[GLLB-SC] gamma-TeO2, strained +4.5% in shear between [010] and [100]: hole mass (harmonic mean over directions) = 3.720 m_e